orthorhombic ordered Cd0.5Zn0.5S(100) surface (space group Pmn2_1) by r²SCAN → ionization energy 6.28 eV
RbK2Na6Sb3 (space group P-3m1), (0001) surface by r²SCAN → ionization energy 1.94 eV
cubic Be1 Te1(110) surface (space group F-43m) by r²SCAN+rVV10 → ionization energy 5.48 eV
orthorhombic Cl1 H1 Li2 O1(211) surface (space group Pnma) by r²SCAN → ionization energy 6.62 eV
BaB2C2 (space group I4/mcm), (101) surface by r²SCAN → ionization energy 3.10 eV
CsLi2As (space group I41/amd), (111) surface by r²SCAN → ionization energy 2.34 eV
MgZnSe2 (space group Pna21), (110) surface by r²SCAN → ionization energy 6.44 eV
Al2SiO5 (space group P42/mnm), (001) surface by r²SCAN → ionization energy 7.84 eV